First-principles data

1. TeAsI [P3m1]: PET-MAD-S 1.6+D3(BJ) (machine-learned potential) G_VRH 14.55 GPa, E_Hill 36.22 GPa, elastic stiffness constant C11 57.75 GPa, elastic stiffness constant C12 16.91 GPa, elastic stiffness constant C13 10.18 GPa, elastic stiffness constant C33 32.86 GPa